DFT results

formula  system  theory  remark  result
one Mo atom on free-standing monolayer h-BN with a Stone-Wales defect  where it lands from above  r2SCAN+rVV10  this method missed its lab check; the atom heals the defect  out-of-plane position relative to the sheet centre plane 3.03 Å
Cu/1H-NbS2 monolayer with one upper-face S monovacancy (one Cu atom, no substrate)  at the transition state for passing through  rev-vdW-DF2  -  out-of-plane position relative to the sheet centre plane -0.41 Å; atoms-in-molecules (AIM) charge on Cu 0.22 e; Hirshfeld spin moment of Cu 0.00 Bohr magnetons; total spin moment M_tot 0 Bohr magnetons; shortest Cu–S distance d_min 2.12 Å; shortest Cu–Nb distance d_min 2.56 Å